Calculated properties

r2SCAN on HSE06 geometries predicts that a defect pair of La on the Hf site and an O vacancy in monoclinic hafnium dioxide (#14) (charge +2, spin 1/2, on the O site with 3 Hf at a mean 2.08 Å, about C1 symmetry, nucleus: Hf with 7 O at 2.03 to 2.59 Å, 2.59 Å from the atom with the most spin) (remark: the isotropic part lacks core polarization) has an isotropic component of the ¹⁷⁷Hf hyperfine tensor of -4.26 MHz and a ¹⁷⁷Hf anisotropic hyperfine parameter b (A∥ = a + 2b) of 0.15 MHz.